First-principles data

1. ZrHfN2 (R-3m, No. 166), in the ZrTiN2 lattice: PET-OMAD-S (machine-learned potential) second-order elastic constant C44 282.1 GPa, Hill-averaged Poisson ratio 0.288, polycrystalline longitudinal sound velocity 7.359 km s⁻¹, transverse sound velocity vt of the polycrystalline aggregate 4.013 km s⁻¹, Debye temperature from elastic constants 607.8 K